First-principles data

Q: What does EAM (force field) give for orthorhombic intermetallic Co2PtNi in No. 65?
A: The volume per atom is 12 Å3/atom.

Q: What does PBE+SOC give for rhombohedral intermetallic In5Sn in No. 155 (-1% biaxial strain in the (0001) plane)?
A: The average of the two in-plane principal stresses (tension taken as positive) is -0.304 GPa.

Q: What does DFT (LDA) give for Sr2HfZrO6 in Pmm2 (remark: doubtful)?
A: The hole effective mass mh* harmonically averaged over directions is 1.381 m_0.

Q: What does DFT-PBE give for tetragonal ordered Ta0.5Nb0.5VO5 in No. 75 (+0.8% uniaxial strain along [001])?
A: The calculated direct band gap is 1.770 eV.

Task: estimate the PET-OMat-S (machine-learned potential) result for hexagonal intermetallic LaRu3Sn2 in No. 191.
Answer: lowest optical-branch frequency at the BZ center (negative for an imaginary mode) -93.31 cm^-1

Q: What does DFT (LDA) give for orthorhombic barium strontium copper oxide BaSrCuO3 in No. 44?
A: The cell length a is 3.609 Å, the lattice parameter b is 3.978 Å, the unit cell dimension c is 12.60 Å, the calculated density is 6.176 g cm⁻³ and the mean distance to the closest neighbouring atom is 2.127 Å.

Q: What does DFT-PBEsol give for orthorhombic ordered Hf0.5Zr0.5O2 in No. 59 (remark: doubtful)?
A: The hole effective mass mh* harmonically averaged over directions is 1.716 m_0.

Q: What does MACE-MPA-0 (machine-learned potential) give for orthorhombic ordered SrZr0.5Ti0.5O3 in No. 38?
A: The volume per atom is 14 Å3/atom.

Q: What does DFT-PBEsol give for Pt2Si in Pnma (on the lattice of Ni2Si)?
A: The mean distance to the closest neighbouring atom is 2.270 Å and the mean Pt-site bond distance (CN = 13) is 2.528 Å.

Q: What does DFT (LDA) give for monoclinic AsClO4Y4 in No. 10 (+1% uniaxial strain along [010])?
A: The average electron effective mass is 0.64 m_0.

Q: What does MACE-MPA-0 (machine-learned potential) give for monoclinic magnesium zinc oxide Mg3Zn4O7 in No. 8 (Cm order with 52% unlike pairs)?
A: The volume per atom is 12 Å3/atom.

Q: What does LAK give for monoclinic platinum nickel silicide PtNi3Si4 in No. 6 (+1.5% biaxial strain in the (001) plane)?
A: The density of electronic states g(E) within roughly 0.2 eV on either side of the Fermi level is 0.241 states/eV per atom.

Task: estimate the DFT-PBE result for orthorhombic intermetallic Ta3IrNi2 in No. 51.
Answer: volume per atom 15 Å3/atom

Task: estimate the PET-OMat-S (machine-learned potential) result for trigonal ordered CdS0.5Se0.5 in No. 156 (+0.8% biaxial strain in the (10-10) plane).
Answer: ΔE vs. the undeformed cell 0.788 meV per atom and average of the two in-plane principal stresses (tension taken as positive) 0.565 GPa

Q: What does PET-OMAD-S (machine-learned potential) give for orthorhombic ordered Ba0.5Sr0.5HfO3 in No. 25 (+3.6% uniaxial strain along [001], other dimensions held)?
A: The ΔE vs. the undeformed cell is 14.19 meV per atom and the axial stress under uniaxial loading (tensile positive) is 8.569 GPa.

Task: estimate the PBE+D3(BJ) result for orthorhombic ordered MoSe1.5Te0.5 in No. 25 (-1.5% biaxial strain in the (010) plane) (remark: doubtful).
Answer: average electron effective mass 0.71 m_0